{"formula": "Ni2Al3", "sg": "P-3m1", "case": "Os diffusion by exchange with a vacancy, occupying the Al lattice site, associated with a missing Al atom", "xc": "r2SCAN", "Bader charge of Os (at the transition state) [e]": -1.17, "magnetic moment of Os (at the transition state) [μB]": 0, "relaxation volume (at the transition state) [Å³]": -4.8, "shortest Os-Ni distance (at the transition state) [Å]": 2.36, "shortest Os-Al distance (at the transition state) [Å]": 2.53}
{"formula": "MoSi2", "sg": "I4/mmm", "case": "free-standing (110) slab, 2.94 nm thick,, 13 atomic layers thick, top surface covered by an ordered nitrogen overlayer at 5.6 atoms nm⁻²", "xc": "r2SCAN", "relaxed interlayer spacing (layers 1 and 2 from the top) [Å]": 2.218, "relaxed interlayer spacing (layers 2 and 3 from the top) [Å]": 2.274, "relaxed interlayer spacing (layers 3 and 4 from the top) [Å]": 2.265}
{"formula": "missing O atom near the interface of amorphous Al2O3 with amorphous SiO2", "case": "0.5 Å into the amorphous SiO2 from interface 1, total charge +2, reaction: H in the O vacancy + H on a nearby anion → the vacancy + H2", "xc": "HISS + transition-state theory with a kT/h prefactor", "remark": "one path at one site in one model; an end point may not be fully relaxed; not checked against measurements", "log10 of the zero-point-corrected forward rate per second (at 125 °C)": -4.8, "log10 of the zero-point-corrected forward rate per second (at 400 °C)": 2.7}
{"formula": "Al Σ5 (001) twist GB (fcc) with O", "case": "one segregated atom for every 0.80 nm² of boundary", "xc": "RPBE", "remark": "only its sign in r2SCAN was checked against measurements", "Rice-Wang change in the work of separation per solute atom (negative if embrittling) (solute at its most stable site on either fracture surface) [eV]": -0.14}